Computed values

Task: estimate the r2SCAN+rVV10 result for CsKIn2F6 in Pc, no. 7.
Answer: mass per unit volume 4.46 g/cm³ and cohesion energy 4.00 eV atom⁻¹

Q: What does GGA-PBEsol give for orthorhombic Y2Mo3O12 in Pbcn, no. 60?
A: The bulk modulus B is 38 GPa.

Task: estimate the r²SCAN result for Nb2O5 in I-4.
Answer: formation enthalpy -2.9 eV atom⁻¹
As measured, Nb2O5 (phase not stated) has a formation enthalpy of -463.2 kcal/mol (298 K).

Task: estimate the r2SCAN+rVV10 result for ZnBeS2 in Pmc21, no. 26.
Answer: net magnetization 0.0 μB/atom

Q: What does r2SCAN+U give for inverse spinel CoFe2O4 in P4122, no. 91?
A: The mass per unit volume is 5.26 g/cm³ and the signed distance to the hull of all other phases (positive above) is -34 meV/atom.
Experimentally, CoFe2O4 (Fd-3m) has a density of 5.3 g/cm³ (given as specific gravity).

Task: estimate the r2SCAN, against HSE06's band edges result for the N_O defect in HfB2O5 in P21/c, no. 14.
Answer: defect donor level below the conduction band edge 5.14 eV, acceptor ionization energy 2.85 eV and depth of the deepest N level 2.85 eV

Q: What does GGA-PBEsol give for YHf2Ta6N10 in Pm, no. 6?
A: The G-modulus is 159 GPa and the elastic modulus (E) is 397 GPa.

Task: estimate the r2SCAN+rVV10 result for CsAl7Sb4As2Te2 in I-4m2, no. 119.
Answer: mean atomic volume 29 Å³ per atom

Task: estimate the r²SCAN result for the (10-1) face of Na2CaP2O7 in P-1, no. 2.
Answer: surface energy 0.6 J m-2

Q: What does r2SCAN+rVV10 give for Mg2SnSiAs4 in I-4?
A: The formation enthalpy is -0.4 eV atom⁻¹.

Task: estimate the r2SCAN+rVV10 result for NiPd7In2Al2 in Pm.
Answer: formation enthalpy -0.6 eV atom⁻¹

Task: estimate the r²SCAN result for ZnMn2O3 in C2/m, no. 12.
Answer: formation enthalpy -1.7 eV atom⁻¹

Task: estimate the r2SCAN+U result for Ni12FeO13 in I4/m, no. 87.
Answer: mean atomic volume 9 Å³ per atom

Task: estimate the r2SCAN, harmonic result for TiO2 in Pbcn, no. 60.
Answer: lowest Γ-point optical phonon frequency (r2SCAN, negative if imaginary) 41 cm⁻¹, max. phonon frequency at q = 0 (r2SCAN, without NAC) 822 cm⁻¹, softest cell-doubling zone-boundary phonon in r2SCAN (imaginary frequencies given as negative) 42 cm⁻¹, largest imaginary phonon frequency (r2SCAN, given as negative, 0 if none) 0 cm⁻¹, maximum phonon frequency (r2SCAN) 829 cm⁻¹ and r2SCAN phonon frequency averaged over all modes 384 cm⁻¹
When TiO2 (rutile, P42/mnm) is measured, the highest zone-centre phonon is 826 cm⁻¹ (B2g, highest Raman-active mode).

Q: What does r2SCAN+rVV10 give for CaY4Si3O13 in P-3, no. 147?
A: The mass per unit volume is 4.49 g/cm³, the signed distance to the hull of all other phases (positive above) is -26 meV/atom and the cohesion energy is 7.02 eV atom⁻¹.

Q: What does r²SCAN give for Rb2BeZnP2 in Pmma, no. 51?
A: The net magnetization is 0.0 μB/atom.